Calculated properties

According to scalar-relativistic PBE0, an isolated pair of neutral C and N atoms (lowest electronic state found, head-on collision, by centre-of-mass energy) (remark: not checked against measurements) has a distance of closest approach at 1000 eV of 0.2044 Å and a distance of closest approach at 3000 eV of 0.1087 Å.